Computed values

ordered RuGe0.5Sn0.5 (space group P4/mmm, no. 123) was studied in PBEsol, where its incompressibility equals 213 GPa.
Within r²SCAN, Cs2PdTe2 (space group Immm) is found to have a cell length a of 4.095 Å, a b-axis length of 8.433 Å, a c-axis length of 11.31 Å, a density of 5.336 g cm⁻³, a ⟨dNN⟩ of 3.145 Å and a closest atom–atom distance of 2.678 Å.